First-principles data

According to RPBE//rev-vdW-DF2, the reaction Al(N(CH3)2)(iPr-amd)* → Al(iPr-amd)* + N(CH3)2* on Al/Cu-terminated θ-CuAl2(101) (iPr-amd: N,N'-diisopropylacetamidinate) has a reaction barrier measured from the adsorbed reactant of 0.60 eV. According to DFT-r2SCAN, a Zn atom (neighbours O at 1.93, 1.94, 1.99 and 2.05 Å; nearest metal Zn at 2.68 Å; 2.5 Å from the defect) at interstitial H (charge +1; as a hydroxyl; nearest metals Ga at 2.4 Å, Zn at 2.5 Å, Ga at 2.6 Å, Ga at 3.0 Å and Ga at 3.1 Å) in a-GaZnO (Ga:Zn = 2:1) (remark: such values missed their lab check; a learned potential made the glass; the sign means little, as η is near 1) has a zinc-67 quadrupolar coupling C_Q of -18.0 MHz and a quadrupole asymmetry parameter η of 0.90. At the DD-r2SCAN level, O on As's site next to interstitial H in zinc-blende GaAs (space group F-43m) (net spin 1 μB at charge +1 and 0 μB at charge 0, in a metastable form at charge 0) (remark: one charge is never the lowest (negative U); it has rearranged away from the named sites; from an extrapolated curve; such values missed their lab check) shows an E(q = +1, Req of q = 0) − E(q = +1, Req of q = +1) of 0.86 eV. According to r2SCAN+rVV10 on rescaled r2SCAN geometries, He trapped at a vacancy of N in TiAlN2 (space group I41/amd) (remark: not checked against measurements) has a log₁₀(N_vac/N_host) for a trapped He fraction of 0.5 at T = 100 °C of -20.6, a log₁₀(N_vac/N_host) for a trapped He fraction of 0.5 at T = 400 °C of -11.6 and a log₁₀(N_vac/N_host) for a trapped He fraction of 0.5 at T = 800 °C of -7.5. According to r2SCAN+rVV10, the reaction AlCl3(g) → AlCl2* + Cl* (dissociative adsorption; AlCl2 goes to the N rest atom and Cl to the Al adatom) at an adatom and the nearest rest atom (bare Al and bare N) on clean AlN(000-1)-2×2 with Al adatoms (1.00 nm² cell) (remark: this method missed its lab check on barriers) has a barrier height ΔE‡ referenced to the adsorbed reactant state of 0.57 eV, an ETS relative to the separated reactants of -4.80 eV and a reverse barrier height of 1.30 eV. According to PW6B95-D3(BJ)//ωB97X-D3(BJ), HfCl3F + HCl → HfCl4 + HF (gas-phase protonolysis) (remark: the same calculation in ωB97M-V missed its lab check on transition metals' reaction enthalpies) has a H(products) − H(reactants) at 298 K of 20.7 kJ/mol. At the ωB97M-V/SMD//B3LYP-D4 level, the aqueous scission of the silicon–oxygen bond in SiH2(GeH3)-OH (a molecular model for SiGe) by HF in the presence of H3O⁺ (associative reaction path, 1 M etchant as a preformed complex, 3 added explicit waters) (remark: this method missed its lab check) shows a gas-phase ΔEel part of the activation Gibbs energy at 25 °C of -14.8 kJ/mol, a continuum solvation correction ΔΔG_solv to the free-energy barrier at 25 °C of 4.5 kJ/mol, a zero-point vibrational energy (ZPVE) contribution to the Gibbs energy of activation at 25 °C of 5.1 kJ/mol, a thermal enthalpy term in the activation free energy at 25 °C of 0.4 kJ/mol and an entropic contribution (−TΔS‡) to the Gibbs free energy of activation at 25 °C of 50.7 kJ/mol. According to r2SCAN + T-matrix and Boltzmann transport, the Mo_In defect in bixbyite In2O3 (In site with C2 point symmetry, q = +2, N_unpaired = 1, no scattering by free carriers, 1×10²⁰ defects per cm³) (remark: this method missed its lab check on dopants that give free carriers; leaves out scattering by the defect's spin or reorientation) has a LTC at 300 K with the defect modelled solely by its mass difference ΔM of 13.4 W/m·K.